{"formula": "OH-terminated amorphous InGaZnO4 (6.9 OH nm⁻²)", "case": "band of the bend of OH bonded to Ga and W (the highest in wavenumber of 3 such; 2 modes per cell) at the reacting site after the step O-WF5* + H2O → O-WF4(OH)* + HF (earlier: WF6 binds at O-H and loses F as HF), cell area 1.2 nm²", "xc": "PBEsol", "remark": "not checked against measurements; one small patch, and a learned potential made the glass; the product may have lower forms; rough, from few k-points", "in-plane IR intensity per cell (x + y) [km/mol]": 420}